reaction N2H4* → 2 NH2* on Ru(0001) precovered with 1.3 dmpd per nm², 1.59 nm² cell, dmpd: 2,4-dimethylpentadienyl
functional: optB88-vdW//rev-vdW-DF2
remark: the same calculation in rev-vdW-DF2 missed its lab check on clean surfaces' barriers
energy barrier for the surface reaction from the adsorbed initial state: 0.23 eV
reverse reaction barrier with respect to separately adsorbed products: 1.95 eV

non-crystalline In-Ga oxide of metal composition In:Ga = 3:1, In atom (bonded to 6 O; to 7 O without the defect; 3.25 Å from the defect) at an O vacancy with one H 3.7 Å away (charge -1; as H on metal; the missing O was bonded to 2 In and 1 Ga; the metals nearest to the vacant site are In at 2.0 Å, In at 2.0 Å, In at 3.4 Å, In at 3.4 Å and In at 3.5 Å)
functional: LAK on r²SCAN geometries
remark: such values missed their lab check, which had only other elements; a learned potential made the glass; metals trap two of the electrons, and in HSE06 such forms are almost never as stable as charge +1
¹¹⁵In nuclear quadrupole coupling constant (C_Q): 156 MHz

short-circuited Pd(001)/PbZr0.5Ti0.5O3(001)/Pd(001) capacitor with a tetragonal P4mm film, 16 cation planes thick, ending in (Zr,Ti)O2 below and PbO above, ordered alloy, fcc Pd strained to fit the film, single domain, polarized away from the top interface
functional: TASK on r²SCAN+rVV10 geometries
remark: not checked against measurements; an interface reacted
E⊥ in the film (normal to the film plane, negative if opposing P): -4.2 MV/cm

hexagonal La2O3 (space group P-3m1), Y on La's site next to Y on La's site, in its lowest form at each charge
functional: r2SCAN meta-GGA
remark: its two charges lie on unlike sites or axes; one charge would lose its carrier to a band; not checked against measurements
(0/−) CTL above the VBM: 4.37 eV
pressure coefficient of the (0/-1) transition level relative to the valence band maximum: 12 meV/GPa
shift per unit pressure of the (0/-1) trap depth measured from the conduction band edge, EC − ET: -10 meV/GPa

interstitial H near the interface of nitrided SiO2 on 4H-SiC(11-20), 0.2 Å into the 4H-SiC from interface 1, bonded to 1 N at charge +1, bonded to 1 Si at charge -1, Fermi level at the VBM of 4H-SiC, against H2 molecules
functional: HISS
remark: one site in one model; not checked against measurements
defect formation energy E_f for q = +1: -1.77 eV
defect formation energy E_f for q = 0: 2.69 eV
defect formation energy E_f for q = -1: 4.25 eV

2×1 dimer-reconstructed (100) face of Si0.5Ge0.5, with one H bonded to each dimer atom, once it has adsorbed 6.5 × 10¹⁴ O cm⁻², removal of one surface atom as GeO(g), cell area 1.23 nm²
functional: r²SCAN+rVV10
remark: not checked against measurements; a rebuilt layer, which a real surface needn't reach; an upper bound; one random arrangement of the alloy
minimum removal energy over the sites sampled, any ligands coming from the surface: 5.39 eV

reactant complex of the gas-phase oxidative addition Rh(MeCp) + CH3OH → RhH(CH3O)(MeCp), in the S = 1 spin state
functional: PW6B95-D3(BJ)//ωB97X-D3(BJ)
remark: not checked against measurements
ΔH_298 with respect to the isolated reactants: -58.1 kJ/mol

indium gallium zinc oxide (space group R3m, #160), scandium-for-indium substitution (Sc_{In}), ordered cell, neutral defect density 1e20 cm⁻³
functional: r²SCAN + T-matrix and Boltzmann transport
remark: this method missed its lab check; the real, disordered material conducts heat much less well
lattice contribution to the thermal conductivity in the c direction at room temperature: 16.6 W/mK

CuI (space group F-43m), in tension along [111], other stresses relaxed
functional: DFT (PBEsol)
true stress at 1% tensile strain: 0.63 GPa
true stress at 2.5% tensile strain: 1.53 GPa
true stress at 5% tensile strain: 3.09 GPa
true stress at 7.5% tensile strain: 4.57 GPa
true stress at 10% tensile strain: 6.00 GPa
true stress at 12.5% tensile strain: 7.29 GPa

TiN(100), clean surface, gain peak (mostly the umbrella of CH3 bonded to Si) in the infrared difference spectrum (after less before, reacting groups only, field normal to the surface, 20 cm-1 line width) of the step SiMe3Cl → SiMe3* + Cl*, simulation cell of 1.2 nm²
functional: r²SCAN+rVV10
remark: such values missed their lab check in r2SCAN+rVV10; the product may have lower forms
harmonic frequency: 1299 cm^-1

hafnium mononitride (space group Fm-3m, #225), under [110] uniaxial tensile stress
functional: r2SCAN meta-GGA
Young's modulus E in the linear elastic regime: 389 GPa

the gas-phase protolysis YCp3 + HCl → YCp2Cl + CpH
functional: ωB97M-V//ωB97X-D3(BJ)
remark: this method missed its lab check on transition metals' reaction enthalpies
H(products) − H(reactants) at 298 K: -44.7 kJ/mol
ΔG_rxn (100 °C, 1 bar): -70.2 kJ/mol
ΔG_rxn (200 °C, 1 bar): -76.4 kJ/mol
ΔG_rxn (300 °C, 1 bar): -82.4 kJ/mol
ΔG_rxn (400 °C, 1 bar): -88.2 kJ/mol

amorphous phase of In-Ga-Zn-O with 2:3:1 cation stoichiometry, O atom (bonded to 3 Ga at 1.86 to 2.09 Å), pristine, quenched model 7
functional: HSE06 on r²SCAN geometries
remark: such values missed their lab check; a learned potential made the glass
electric quadrupole coupling constant C_Q of the O-17 nucleus: 4.37 MHz

reaction 5 Ti(N(CH3)2)4(g) + 6 Si2Cl6(g) -> Ti5Si3(s) + 9 SiCl4(g) + 20 CH3NCH2(g) + 10 H2(g), per formula unit of Ti5Si3
functional: r²SCAN+rVV10//rev-vdW-DF2
remark: this method missed its lab check, putting depositions too far uphill
electronic reaction energy ΔEr: 28.82 eV
Gibbs reaction energy at 200 °C, all gases at 1 bar each: 6.94 eV
Gibbs reaction energy at 300 °C, all gases at 1 bar each: 3.13 eV
Gibbs reaction energy at 400 °C, all gases at 1 bar each: -0.69 eV

aluminum nitride, magnesium-magnesium pair (Mg_{Al}–Mg_{Al}), charge 0, spin 1, about Cs symmetry, nucleus: N with 2 Al at 1.87 Å and 2 Mg at 2.02 to 2.19 Å, with the most spin
functional: r²SCAN on HSE06 geometries
remark: in a test radical the isotropic part was over 25% off the all-electron value
a_iso(¹⁴N): 16.8 MHz
¹⁴N dipolar HFCC A_dip (A∥ = A_iso + 2A_dip): 15.4 MHz

Ti2AlC (space group P63/mmc, #194), vacancy-assisted rhenium migration, substitutional on the Al site, paired with V_Al
functional: optB86b-vdW on r²SCAN geometries
remark: not checked against measurements; activation energies built on it missed their lab check
activation energy for migration within the (001) plane: 0.72 eV
highest saddle-point energy for solute jumps, relative to the most stable solute–vacancy pair: 0.72 eV

bare Rh(111), Cl atom (in Cl2OW; bonded to W) of reacted WOCl4 (split into Cl2OW (on Rh) and 2 × Cl (on Rh)), coverage 1.01 per nm²
functional: r²SCAN on r²SCAN+rVV10 geometries
remark: other products may be lower
Cl Bader charge (ground state): -0.51 e
final-state Bader charge of Cl, including the core-hole charge: 0.04 e
increase in the adsorbate's Bader electron population with the core hole (an overestimate of the charge transfer): 0.83

perovskite polymorph of KTaO3, (111) film at 0% biaxial strain, space group Pm-3m, pseudocubic axes a ≤ b ≤ c, single domain at 0 K and fixed strain
functional: DFT (PBEsol)
remark: the same calculation in r2SCAN+rVV10 missed its lab check; the soft mode is very sensitive to the pseudopotentials
effective out-of-plane k value over ±1 MV/cm: 185
induced out-of-plane polarisation at a field of 1 MV/cm: 16.28 μC/cm²
energy density ∫E dP on charging to 1 MV/cm along the surface normal: 6.55 J/cm³

non-crystalline In-Ga oxide of metal composition In:Ga = 1:2, In atom (bonded to 6 O; to 5 O without the defect; 2.83 Å from the defect) at an O vacancy holding one H (charge -1; as H on metal; the missing O was bonded to 2 In and 1 Ga; nearest metals In at 1.9 Å, In at 1.9 Å, Ga at 1.9 Å, In at 3.3 Å and Ga at 3.5 Å)
functional: HSE06 on r²SCAN geometries
remark: such values missed their lab check, which had only other elements; a learned potential made the glass; metals trap two of the electrons, and in HSE06 such forms are almost never as stable as charge +1
¹¹⁵In nuclear quadrupole coupling constant (C_Q): 291 MHz

amorphous phase of In-Ga-Zn-O with 2:1:2 cation stoichiometry, random atom, free of defects
functional: HSE06 ΔSCF on r²SCAN geometries
remark: not checked against measurements; a learned potential made the glass
average O 1s binding energy shift of 56 sites with respect to the O average in the defect-free film: -0.05 eV
O 1s core-level binding energy shift relative to the O average in the defect-free film (minimum over 56 sites): -0.77 eV
O 1s chemical shift with respect to the average O 1s binding energy in the defect-free film, highest of 56 sites: 0.81 eV
1σ of the O 1s CLS (N = 56 sites): 0.40 eV
average O 1s binding energy of the 5 sites bonded to 2 Ga and 1 Zn minus the average for O in the defect-free film: 0.29 eV

amorphous phase of In-Ga-Zn-O with 1:4:1 cation stoichiometry, 11 non-hydroxyl O atoms (those within 4 Å of the defect) at interstitial H (charge -1; as a hydroxyl; nearest metals Ga at 2.4 Å, Ga at 2.6 Å, Zn at 2.7 Å, Ga at 2.8 Å and In at 3.0 Å)
functional: r2SCAN meta-GGA
remark: not checked against measurements; a learned potential made the glass; it may ionize in a larger cell; metals trap two of the electrons, and in HSE06 such forms are almost never as stable as charge +1; without the cell's charged background, about 0.2 eV higher per unit of positive charge
initial-state contribution to the mean oxygen 1s binding-energy shift from the same atoms in the absence of the defect: -0.08 eV

monoclinic zirconium oxide, technetium-for-zirconium substitution (Tc_{Zr}), charge -3, spin 1, about C1 symmetry, nucleus: O with 3 Zr at 2.06 to 2.16 Å, 2.96 Å from the atom with the most spin
functional: HSE06 hybrid DFT
remark: this charge is never the stable one; the ground state is unsure
¹⁷O HFC principal value Aii (lowest in magnitude): -10.3 MHz
¹⁷O HFC principal value Aii (second largest in magnitude): -10.3 MHz
principal component of A(¹⁷O) with the largest absolute value: -16.4 MHz
core correction A1c to the ¹⁷O Fermi-contact hyperfine coupling: 1.31 MHz

gas-phase reaction of RhCl3 with (CH3)3CNH2 to form Rh((CH3)3CNH)Cl2 by proton transfer and HCl elimination
functional: transition-state theory with Eckart tunneling on r²SCAN-D4//ωB97X-D3(BJ)
remark: the same calculation in ωB97M-V missed its lab check on rates; a ground state's spin is unsure; needs a change of spin, so may be far slower; overstated, as the saddle lies below the reactants; the pair may be trapped as a complex
log10 k (k in cm³ molecule⁻¹ s⁻¹, 100 °C, singlet path, high-pressure limit): -10.8
log10 k (k in cm³ molecule⁻¹ s⁻¹, 200 °C, singlet path, high-pressure limit): -11.8
log10 k (k in cm³ molecule⁻¹ s⁻¹, 300 °C, singlet path, high-pressure limit): -12.3
log10 k (k in cm³ molecule⁻¹ s⁻¹, 400 °C, singlet path, high-pressure limit): -12.7

otherwise H-covered Ge(001)-2×1, reaction B(C2H5)2* → BH(C2H5)* + C2H4(g) (β-hydride elimination; the group's β H atom goes to the B atom that bore the alkyl) at the two atoms of one dimer (Ge-B(C2H5)2 and Ge-H), 2.56 nm² cell
functional: HSE06-D3(BJ)//r²SCAN+rVV10
remark: not checked against measurements
ΔE_rxn (separated products): 1.78 eV